formula & system & functional & remark & result \\
\hline
amorphous phase of In-Ga-Zn-O with 1:3:2 cation stoichiometry & O atom (bonded to 1 In, 1 Ga and 2 Zn; 2.92 Å from the defect) at an O vacancy holding one H (charge +1; as H on metal; the missing O was bonded to 2 Ga and 1 Zn; nearest metals Ga at 1.8 Å, Ga at 1.9 Å, Zn at 2.2 Å, Ga at 2.9 Å and Zn at 3.4 Å) & HSE06 on r2SCAN geometries & such values missed their lab check; a learned potential made the glass & quadrupole coupling C_Q of ¹⁷O -2.94 MHz \\
Al,Ta co-doped antipolar orthorhombic Pbca HfO2 with 6.25% Al and 6.25% Ta on the cation sites & on a (001) polar-phase template at -2% epitaxial strain, in its own energetically favored orientation, one Hf28Al2Ta2O64 quasirandom configuration & LDA & not checked against measurements & shortest edge of the pseudocubic cell 4.842 Å; middle edge of the pseudocubic cell 5.075 Å; longest edge of the pseudocubic cell 5.148 Å \\
V_O+NH near the interface of amorphous La2O3 on amorphous SiO2 & d_int = 1.8 Å (in a-La2O3, from interface #1) & TASK & one site in one model; a metastable level in HSE06; the glass itself may hold the carrier; the same calculation in HSE06 missed its lab check & transition level above valence band of amorphous La2O3 (+1/0) 0.41 eV; transition level above valence band of amorphous La2O3 (0/-1) 3.94 eV \\
amorphous In-Ga-Zn oxide (In:Ga:Zn = 1:3:6) & Zn atom (bonded to 4 O at 1.90 to 2.04 Å), defect-free, quenched sample 7 & LAK on r2SCAN geometries & such values missed their lab check; a learned potential made the glass & quadrupole coupling C_Q of ⁶⁷Zn 20.2 MHz \\